Calculated properties

compound  space group  system  method  remark  result
wurtzite ZnO  P63mc  N on O's site next to Si on Zn's site, charge +1, atom: O with 1 Si at 1.69 Å and 3 Zn at 2.09 to 2.14 Å, 1.7 Å from the defect  HSE06 ΔSCF on r2SCAN geometries  such values missed their lab check  binding-energy shift of the O 1s photoemission peak from its position in the defect-free material 1.60 eV
gas-phase reaction MoCl5 + Si(NH2)(OSiH3)3 → Mo(NH2)Cl4 + SiCl(OSiH3)3  -  second reactant: a molecular model of an amino group on oxide; surface modeled: silicon oxynitride  r2SCAN-D4//ωB97X-D3(BJ)  not checked against measurements  activation enthalpy at 298 K relative to the separated reactants on the doublet surface 8.4 kJ mol⁻¹
hydrolysis of the Ge-H bond of GeH2(SiH3)-H (SiGe cluster model) in water  -  direct mechanism in pure water, no adduct, 3 extra explicit H2O  r2SCAN-D4/SMD//B3LYP-D4  this method missed its lab check; ωB97M-V's barriers for Ge and SiGe are far above those from measured etch rates  effective activation Gibbs energy at 25 °C (maximum rise above the lowest preceding minimum, reactants included) 168.0 kJ mol⁻¹; log10 of the Eyring rate constant per bond (s⁻¹) in pure water at 25 °C -16.6
amorphous SiO2 with 4.1 OH per nm²  -  isopropoxodimethylaluminium adsorbed, 1.45 nm² cell, gas at 10 Pa  transition-state theory on rev-vdW-DF2//r2SCAN+rVV10  not checked against measurements; one patch of a glass that a learned potential made; the reference surface relaxed to a lower form; the slab has a lower form  log₁₀ of the equilibrium fractional surface coverage of the undissociated molecule at 250 °C, reactions excluded -1.2